Calculated properties

[r2SCAN+rVV10] a free-standing (110) film of 8 cation layers cut from cubic (Fm-3m) HfO2, with 2 H2O taken up on each face per 36 Å² cell (remark: not checked against measurements; the film left that phase as it relaxed, and what it became depends on the search): ⟨M–H2O⟩ bond length for surface H2O on 1 metal center = 2.22 Å, average Bader charge on surface H2O species coordinated to 1 metal atom = 0.03 e
[r2SCAN+rVV10] slab model of the orthorhombic Pca21 ZrO2 (011) surface (free-standing, 8 cation layers), polar axis ∥ c, double-sided H2O adsorption at 2 per 38 Å² per face (remark: not checked against measurements; it may have no barrier to the lower form; only metastable): average M–H2O bond length for H2O attached to 1 metal center at the P+ surface = 2.30 Å, mean Bader charge on H2O bonded to 1 cation at the positive polar face = 0.01 e